Computed values

| formula | system | functional | remark | Arrhenius activation energy for reaction from the adsorbed state (250 °C) [eV] | log10 k_fwd (k_fwd in s⁻¹, adsorbed reactant) at 250 °C | log10 of the backward rate constant (s⁻¹) at 250 °C | log10 γ (γ = reaction probability per collision) at 250 °C |
|---|---|---|---|---|---|---|---|
| amorphous HfO2 with 6.7 OH per nm² | reaction O-H* + InCp → O-In* + CpH (InCp = (cyclopentadienyl)indium), 1.19 nm² cell, gas at 10 Pa | transition-state theory on HSE06-D3(BJ)//r2SCAN+rVV10 | r2SCAN+rVV10 missed its lab check on sticking probabilities; one patch of a glass that a learned potential made | 0.81 | 4.1 | 7.6 | -2.9 |